DFT results

Compound & Case & Functional & Remark & Result \\
\hline
ZrO2 in the amorphous state & reaction Zr-O + H2 → Zr-H + H-O of one molecule with one Zr-O bond, at one 2.13 Å bond picked as typical, with the attacked Zr bonded to 6 O, and the leaving O to 3 Zr at angles of 110° and 143° to the bond & r2SCAN+rVV10 & not checked against measurements; a learned potential made the glass; other bonds change too; the search is unsure in glasses with a metal & energy of the molecule beside the bond before it reacts (relative to the free gas and the empty glass) 1.48 eV \\
F⁻ + SnF(NH$_{2}$)⁺ ion-pair channel of gas-phase SnF$_{2}$(NH$_{2}$) under electron impact & - & B2GP-PLYP-D3(BJ)//ωB97X-D3(BJ) & not checked against measurements & thermochemical threshold energy at 0 K 8.52 eV \\
gaseous TaCl3(OH) & name: trichloro(hydroxo)tantalum & ωB97X-D3(BJ) & - & Hirshfeld charge on the Ta atom 0.60 e; Hirshfeld charge on each Cl atom -0.17 e; Hirshfeld charge on the hydroxo ligand -0.11 e; Hirshfeld spin population on the Ta atom 0.80; Hirshfeld spin population on each Cl atom 0.05; Hirshfeld spin population on the hydroxo ligand 0.03 \\
a-InGaZnO$_{4}$ with 6.9 OH/nm² & reaction O-SiH3* + H2O → O-SiH2(OH)* + H2 (co-reactant's ligand exchange; following O-H* + SiH3(NiPr2) → O-SiH3* + HNiPr2; the grafted Si is bonded to one O of the surface), surface cell area 1.16 nm² & transition-state theory on ωB97M-V//r2SCAN+rVV10 & r2SCAN+rVV10 missed its lab check on barriers; a higher saddle may lie on the way; one patch of a glass that a learned potential made; the barrier may be largely the molecule's release from another site & log10 of the rate of crossing the barrier in s⁻¹ (from the gas at 1 Torr, per free site, 200 °C) -6.2; log10 of the rate of crossing the barrier in s⁻¹ (from the gas at 1 Torr, per free site, 300 °C) -5.1; log10 of the rate of crossing the barrier in s⁻¹ (from the gas at 1 Torr, per free site, 400 °C) -4.4; log10 of the rate constant of crossing the barrier in s⁻¹ (from the adsorbed state, 100 °C) -7.9; log10 of the rate constant of crossing the barrier in s⁻¹ (from the adsorbed state, 200 °C) -3.6; log10 of the rate constant of crossing the barrier in s⁻¹ (from the adsorbed state, 300 °C) -0.7 \\